Calculated properties

Y6Co2Zn in Immm / optB88-vdW / density of electronic states g(E) within roughly 0.4 eV on either side of the Fermi level 1.028 states/eV per atom
Hf3Zr2N4 in C2/m, C substituting for N (next to 5 Hf and 1 Zr), 25% C / DFT-r2SCAN / density of electronic states g(E) within roughly 0.4 eV on either side of the Fermi level 0.353 states/eV per atom
AgIn5 in I4/mcm, Cd substituting for In (9-fold site), 1 in 20 / DFT (LDA) / density of electronic states g(E) within roughly 0.4 eV on either side of the Fermi level 0.360 states/eV per atom
AgCuAl3 in I4mm, neutral Ag vacancy, 45-atom cell / SG4 (remark: doubtful) / density of electronic states g(E) within roughly 0.4 eV on either side of the Fermi level 0.346 states/eV per atom
orthorhombic ZnTi4N2 in Cmcm, neutral O interstitial (O_i), 42-atom simulation cell / DFT-PBEsol / density of electronic states g(E) within roughly 0.4 eV on either side of the Fermi level 0.457 states/eV per atom
trigonal SnTi2S6 in P-31m / DFT (LDA) / density of electronic states g(E) within roughly 0.4 eV on either side of the Fermi level 0.245 states/eV per atom
YFe2GeP in I4mm / SCAN+rVV10 / density of electronic states g(E) within roughly 0.4 eV on either side of the Fermi level 0.589 states/eV per atom
tetragonal Co3Cr in P4/mmm / DFT-r2SCAN / density of electronic states g(E) within roughly 0.4 eV on either side of the Fermi level 0.908 states/eV per atom / spin polarization ratio near the Fermi energy -24.92 % / largest local magnetic moment (spin contribution) 1.931 μB
rhombohedral In8AuPd6 in R-3, neutral vacant Pd site (Va_Pd), 30-atom simulation cell / WC / density of electronic states g(E) within roughly 0.4 eV on either side of the Fermi level 0.382 states/eV per atom
hexagonal Ni3SrSi2 in P63/mmc, neutral vacant Ni site (Va_Ni) (7-fold site), 36-atom simulation cell / WC / density of electronic states g(E) within roughly 0.4 eV on either side of the Fermi level 0.511 states/eV per atom
hexagonal Sn2Ni4CaSr in P-6m2, neutral vacant Ni site (Va_Ni) (7-fold site), 32-atom simulation cell / DFT-HSE06 / density of electronic states g(E) within roughly 0.4 eV on either side of the Fermi level 0.461 states/eV per atom
Ga4AlN2P3 in R3m, Si substituting for Ga (site 3 of 4), 1 in 12 / DFT-PBEsol (remark: doubtful: it relaxed to a cell whose proportions differ from the given one's by over 8%) / density of electronic states g(E) within roughly 0.4 eV on either side of the Fermi level 0.170 states/eV per atom